First-principles data

Formula & Symmetry & Method & Heat of formation [eV per atom] \\
\hline
Ta3Nb & Cmcm & PET-OMat-S (machine-learned potential) & 0.00 \\